[vdW-DF3-opt2] NbMo5W2 in P-4m2 (remark: doubtful): formation energy referenced to the Pm3̄n phases of Nb₃W and Mo₃W = -16.69 meV atom⁻¹
[WC] Nb2MoW in Ama2 (remark: doubtful: it includes the strain energy of another functional's geometry): formation energy referenced to the Pm3̄n phases of Nb₃W and Mo₃W = -20.38 meV atom⁻¹